Si dangling bond (backed by two Si and one Ge) with N in place of the Si near the interface of SiO2 on Si0.75Ge0.25(110) strained to Si, 0.9 Å deep in Si0.75Ge0.25, measured from interface 2
functional: HSE
remark: one site in one model; shallow levels aren't counted
stable charge across the gap of Si0.75Ge0.25: 0.00 e